Simulation summary

Ag₂ZnGeTe₄ in I4̄2m by LDA (remark: without LO-TO splitting) → highest optical phonon frequency at Γ 219 cm⁻¹
pyrochlore Sc2Si2O7 in Fd-3m, -2% biaxial strain in the (111) plane by r2SCAN+D3(BJ)-ATM (remark: without LO-TO splitting) → highest optical phonon frequency at Γ 937 cm⁻¹
Ti3Co2Ir3 in P-62m, -1.2% uniaxial strain along [0001] by CHGNet 0.3.0 (machine-learned potential) (remark: without LO-TO splitting) → highest optical phonon frequency at Γ 229 cm⁻¹
Mg₂Y₃Sc in P4/mmm by PET-OMAD-S (machine-learned potential) (remark: without LO-TO splitting) → highest optical phonon frequency at Γ 218 cm⁻¹
YCuOSe in P4/nmm by r2SCAN (remark: without LO-TO splitting) → highest optical phonon frequency at Γ 529 cm⁻¹
ordered NbAs₀.₂₅P₀.₇₅ in Pmm2, (001) in-plane biaxial strain of -3% by PBEsol (remark: without LO-TO splitting) → highest optical phonon frequency at Γ 399 cm⁻¹
YZnNS in R-3m by rVV10 (remark: without LO-TO splitting) → highest optical phonon frequency at Γ 414 cm⁻¹
YbIn₂Sb₂ in P3̄m1 by HSE06 (remark: without LO-TO splitting) → highest optical phonon frequency at Γ 132 cm⁻¹
ZnO₂ in Pa3̄, (110) in-plane biaxial strain of -0.5% by PBEsol (remark: without LO-TO splitting) → highest optical phonon frequency at Γ 872 cm⁻¹
Rh₂ZnIn in P4/mmm by BEEF-vdW (remark: without LO-TO splitting) → highest optical phonon frequency at Γ 200 cm⁻¹
BeZn₃O₄ in I4̄2m, at 2.5 gigapascals by HSE06 (remark: without LO-TO splitting) → highest optical phonon frequency at Γ 685 cm⁻¹
Ca₄N₂ClI in P6̄m2, at 2 gigapascals by HSE06 (remark: without LO-TO splitting) → highest optical phonon frequency at Γ 511 cm⁻¹
YGaCu₂Te₄ in P2/m by PET-OMat-S (machine-learned potential) (remark: without LO-TO splitting) → highest optical phonon frequency at Γ 173 cm⁻¹
ordered AlP₀.₆As₀.₄ in R3m, (0001) in-plane biaxial strain of -1.2% by r2SCAN (remark: without LO-TO splitting) → highest optical phonon frequency at Γ 477 cm⁻¹
K2Cd2SnTe4 in C2/m by PBEsol (remark: without LO-TO splitting) → highest optical phonon frequency at Γ 162 cm⁻¹
InGa₂BP₄ in Pm, keeping the InGa₂BAs₄ lattice by MACE-MPA-0 (machine-learned potential) (remark: without LO-TO splitting) → highest optical phonon frequency at Γ 453 cm⁻¹
Ba₃P₂O₂Se₆ in P3̄m1, (0001) in-plane biaxial strain of -0.75% by PBEsol (remark: without LO-TO splitting) → highest optical phonon frequency at Γ 1050 cm⁻¹
ordered Cs₀.₇₅Rb₀.₂₅Br in Cmmm, uniaxially strained by +1% along [001] by r2SCAN (remark: without LO-TO splitting) → highest optical phonon frequency at Γ 87 cm⁻¹
Ba₃Tl₂O₅Se in P4/mmm by r2SCAN (remark: without LO-TO splitting) → highest optical phonon frequency at Γ 587 cm⁻¹
CrB in Cmcm, shear strain of +2.4% between the [100] and [010] directions by r2SCAN (remark: without LO-TO splitting) → highest optical phonon frequency at Γ 835 cm⁻¹
TaAgCu₂ in P4/mmm by PET-OMat-S (machine-learned potential) (remark: without LO-TO splitting) → highest optical phonon frequency at Γ 204 cm⁻¹
InGaPSb in Pmm2, keeping the InGaAsSb lattice by N12 (remark: without LO-TO splitting) → highest optical phonon frequency at Γ 295 cm⁻¹
TiV2C in Cmcm by HSE06 (remark: without LO-TO splitting) → highest optical phonon frequency at Γ 565 cm⁻¹
MgIrAgAl in F4̄3m by PBEsol (remark: without LO-TO splitting) → highest optical phonon frequency at Γ 313 cm⁻¹
BeZn3SSe3 in P3m1 by PBEsol (remark: without LO-TO splitting) → highest optical phonon frequency at Γ 517 cm⁻¹
cubic BaNbO₃, at 10 gigapascals by PBEsol (remark: without LO-TO splitting) → highest optical phonon frequency at Γ 608 cm⁻¹
Ga₂SeTe₂ in Cc, -1.5% biaxial strain in (010), no Poisson relaxation by PBEsol (remark: without LO-TO splitting) → highest optical phonon frequency at Γ 269 cm⁻¹
ordered Ga₀.₄Al₀.₆P in I4̄m2 by PET-OMat-S+D3(BJ) (machine-learned potential) (remark: without LO-TO splitting) → highest optical phonon frequency at Γ 477 cm⁻¹
Hf₂PdSb₃ in P4̄m2 by PBEsol (remark: without LO-TO splitting) → highest optical phonon frequency at Γ 181 cm⁻¹
V₄GaSn in P4/mmm by PBEsol (remark: without LO-TO splitting) → highest optical phonon frequency at Γ 341 cm⁻¹
ZrPdGeSi in Pmn21 by r2SCAN (remark: without LO-TO splitting) → highest optical phonon frequency at Γ 308 cm⁻¹
B2 CoAl, shear strain of +1.5% between the [001] and [110] directions by LDA (remark: without LO-TO splitting) → highest optical phonon frequency at Γ 363 cm⁻¹